First-principles data

When unstrained CaO (NaCl type, Fm-3m) is measured, the electronic permittivity is 3.28. Within PBEsol+D4, rock salt calcium oxide (+3% biaxial strain in the (001) plane, other dimensions held) is found to have a lowest optical phonon frequency at Γ (imaginary shown as negative) of 209.9 1/cm and a ⟨ε_∞⟩ of 3.837. CuAu-ordered In0.5Ga0.5P was studied in DFT (PBEsol), where its lowest optical phonon frequency at Γ (imaginary shown as negative) equals 75.54 1/cm. LaLuN2 in P4/mmm was studied in MACE-MPA-0 (machine-learned potential), where its lowest optical phonon frequency at Γ (imaginary shown as negative) equals -201.5 1/cm. Within DFT (PBEsol), TiAl (titanium aluminide) in P-6m2 is found to have a lowest optical phonon frequency at Γ (imaginary shown as negative) of 183.1 1/cm. La5Pb3 in P63/mcm was studied in r2SCAN meta-GGA, where its lowest optical phonon frequency at Γ (imaginary shown as negative) equals 11.79 1/cm. Within MACE-MPA-0 (machine-learned potential), AlCuNiRu in P4mm is found to have a lowest optical phonon frequency at Γ (imaginary shown as negative) of 135.9 1/cm. Within DFT (PBEsol), ordered Ta0.5Nb0.5VO5 in Pm (+2.4% biaxial strain in the (100) plane, other dimensions held) is found to have a lowest optical phonon frequency at Γ (imaginary shown as negative) of -54.15 1/cm, a ⟨ε_∞⟩ of 5.611 and a direction-averaged n(0) of 2.369. A sheet of SnSe (tin selenide) (on the lattice of GeSe) was studied in PET-OMAD-S (machine-learned potential), where its lowest optical phonon frequency at Γ (imaginary shown as negative) equals 34.82 1/cm. Within PET-OMat-S (machine-learned potential), ordered PbS0.5Se0.5 in R-3m (at 1.5 GPa) is found to have a lowest optical phonon frequency at Γ (imaginary shown as negative) of 51.83 1/cm. Within PET-OMAD-S (machine-learned potential), Ge3Hf3N8 in P-6 is found to have a lowest optical phonon frequency at Γ (imaginary shown as negative) of 60.88 1/cm. HfZrMn2Si2 in P-62m was studied in SevenNet-l3i5 (machine-learned potential), where its lowest optical phonon frequency at Γ (imaginary shown as negative) equals -99.14 1/cm. ordered Ga1.5Al0.5PBi in Amm2 was studied in MACE-MPA-0 (machine-learned potential) (remark: doubtful: it relaxed to a cell whose proportions differ from the given one's by over 8%), where its lowest optical phonon frequency at Γ (imaginary shown as negative) equals 40.44 1/cm. MgSiO3 (magnesium metasilicate) in Cm was studied in rigid-ion Morse (force field) (remark: doubtful: it relaxed to a cell whose proportions differ from the given one's by over 8%), where its lowest optical phonon frequency at Γ (imaginary shown as negative) equals -156.3 1/cm. Within DFT (PBEsol), Cd2S2SeZn in Imm2 is found to have a lowest optical phonon frequency at Γ (imaginary shown as negative) of 52.63 1/cm. Within MACE-MPA-0 (machine-learned potential), BiLuSbY in R3m is found to have a lowest optical phonon frequency at Γ (imaginary shown as negative) of 90.82 1/cm. MoSTe in R3m (-2.4% biaxial strain in the (0001) plane, other dimensions held) was studied in rev-vdW-DF2, where its lowest optical phonon frequency at Γ (imaginary shown as negative) equals 160.5 1/cm. Within DFT (PBE), cubic potassium hexabromostannate in Fm-3m (-0.5% biaxial strain in the (110) plane) is found to have a lowest optical phonon frequency at Γ (imaginary shown as negative) of -32.00 1/cm. CN3Ti4 in P4/mmm was studied in PET-OMAD-S (machine-learned potential), where its lowest optical phonon frequency at Γ (imaginary shown as negative) equals 190.5 1/cm. Within PET-OMAD-S (machine-learned potential), ordered Cd0.5Zn0.5Se0.5Te0.5 in P3m1 (+2.4% uniaxial strain along [11-20]) is found to have a lowest optical phonon frequency at Γ (imaginary shown as negative) of 35.18 1/cm. Within PET-MAD-S 1.6 (machine-learned potential), NbScSi2 in Pmn21 is found to have a lowest optical phonon frequency at Γ (imaginary shown as negative) of 147.2 1/cm. Ni2OsSi in Fm-3m was studied in DFT (PBEsol), where its lowest optical phonon frequency at Γ (imaginary shown as negative) equals 166.3 1/cm. Within DFT (PBE), NaYO2 (sodium yttrium oxide) in R-3m is found to have a lowest optical phonon frequency at Γ (imaginary shown as negative) of 124.3 1/cm, a ⟨ε_∞⟩ of 3.576, a direction-averaged n(0) of 1.891 and an optical anisotropy Δn (n_e − n_o) of -0.213. ordered AlTe0.25Se0.5S0.25 in P3m1 was studied in SevenNet-l3i5+D3(BJ) (machine-learned potential), where its lowest optical phonon frequency at Γ (imaginary shown as negative) equals 17.28 1/cm. B2CoPd in Pmn21 was studied in PET-OMat-S (machine-learned potential), where its lowest optical phonon frequency at Γ (imaginary shown as negative) equals 132.0 1/cm. Within DFT-LDA, ordered CdS0.5Te0.5 in P-4m2 (+0.5% biaxial strain in the (110) plane) is found to have a lowest optical phonon frequency at Γ (imaginary shown as negative) of 35.41 1/cm. BaTe2 (barium ditelluride) in I4/mcm (-1% biaxial strain in the (001) plane) was studied in PET-OMAD-S (machine-learned potential), where its lowest optical phonon frequency at Γ (imaginary shown as negative) equals -38.70 1/cm. Within DFT (PBEsol), Hf3ZrC4 in P4/mmm (on the lattice of Hf3TiC4) is found to have a lowest optical phonon frequency at Γ (imaginary shown as negative) of 117.5 1/cm. A sheet of PbCl2 (lead chloride) (+1.5% biaxial strain in its plane) was studied in WC, where its lowest optical phonon frequency at Γ (imaginary shown as negative) equals 82.74 1/cm. ordered Sc0.5In0.5N in R-3m (-2.4% biaxial strain in the (0001) plane) was studied in DFT-LDA, where its lowest optical phonon frequency at Γ (imaginary shown as negative) equals 146.4 1/cm. ordered Hf0.5Ti0.5Se2 in P21/m was studied in DFT (PBEsol), where its lowest optical phonon frequency at Γ (imaginary shown as negative) equals 39.80 1/cm. naquite (iron monosilicide) (-3% uniaxial strain along [111]) was studied in DFT (PBEsol), where its lowest optical phonon frequency at Γ (imaginary shown as negative) equals 214.0 1/cm. Na3As in P63/mmc was studied in SevenNet-0 (machine-learned potential), where its lowest optical phonon frequency at Γ (imaginary shown as negative) equals 56.93 1/cm.